Calculated properties

r²SCAN+rVV10 shifted to the HSE06 gap predicts that C6H4CuNO2 (Fdd2) has a threshold energy for direct absorption of 10 per micrometer of 2.47 eV. r²SCAN with HSE06 band edges gives an Al atom occupying a Hf lattice site in Hf₃SiO₈ (I4̄2m) (Wyckoff 4d, x = 0, y = 0.5, z = 0.25, most favourable chemical potentials for this defect) a ΔEf(q = 0) with the Fermi energy at the VBM of 1.97 eV and a ΔEf(q = -1) with the Fermi energy at the VBM of 2.93 eV.